DFT results

crystal  case  theory  remark  shortest cell edge in the pseudocubic setting [angstrom]  length of the middle pseudocubic axis [angstrom]  longest pseudocubic lattice constant [angstrom]
Y:HfO2 in the antipolar Pbca phase, 6.25 cation% Y, with compensating V_O on 1.56% of O sites  εxx = εyy = +3% referred to the polar phase's (001) plane, this phase's own lowest-energy orientation, one SQS realization, Hf30Y2O63  LDA  not checked against measurements  4.857  5.142  5.350